DFT results

With PBEsol on HSE06 geometries, we obtain for a Hf–Y defect pair (Hf<sub>Al</sub>–Y<sub>Al</sub>) in w-aluminium nitride (charge 0, spin 1/2, about C1 symmetry, nucleus: N with 3 Al at 1.87 to 1.89 Å and 1 Hf at 2.10 Å, 2.1 Å from the atom with the most spin) a ¹⁴N isotropic hyperfine coupling constant of 12.4 MHz, a ¹⁴N dipolar HFCC A<sub>dip</sub> (A∥ = A<sub>iso</sub> + 2A_dip) of 1.58 MHz, a ¹⁴N nuclear quadrupole coupling constant of -0.82 MHz and an atomic spin population (Voronoi partitioning) of 0.037 electrons. Calculations on an Al–Mn defect pair (Al<sub>Ga</sub>–Mn<sub>Ga</sub>) in hexagonal gallium mononitride (charge +1, spin 3/2, about C1 symmetry, nucleus: N with 1 Mn at 1.88 Å and 3 Ga at 2.00 to 2.01 Å, 1.88 Å from the atom with the most spin) with r2SCAN on HSE06 geometries (remark: in a test radical the isotropic part was over 25% off the all-electron value) yield a ¹⁴N isotropic hyperfine coupling constant of -2.08 MHz and a ¹⁴N dipolar HFCC A<sub>dip</sub> (A∥ = A<sub>iso</sub> + 2A_dip) of -1.79 MHz.